DFT results

Ca2Zn3Al (10-10) (No. 194), 9.6-Å-thick slab / LDA / electron work function: 1.91 eV
Ni2Zn2Ge (10-10) (No. 164), 13.6-Å-thick slab / LDA / electron work function: 4.57 eV
Sr2PdZn (11-20) (No. 160), 6.6-Å-thick slab / PBEsol / electron work function: 2.98 eV
NbPt3Al2 (101) (No. 123), 10.9-Å-thick slab / EV93 / electron work function: 3.99 eV
Sr3Cu2Ge3 (Cmcm), (110) surface, 7.9 Å film / r2SCAN+rVV10 / electron work function: 3.12 eV
TaNi3, (0001)-oriented film, ~13 Å thick, outermost Ni replaced by Co / PBEsol / electron work function: 5.21 eV
Zr8N2O3 (110) (No. 12), 16.4-Å-thick slab / PBEsol / electron work function: 3.17 eV
W2S3Te, Ta substituting for W (next to 5 S and 1 Te) in a sheet, 1 in 12 / r2SCAN+rVV10 (remark: doubtful) / electron work function: 5.89 eV